Calculated properties

formula, space group, method, calculated band gap Eg [eV]
trigonal Na2Pd3H9, "P-3m1, no. 164", r2SCAN, 0.00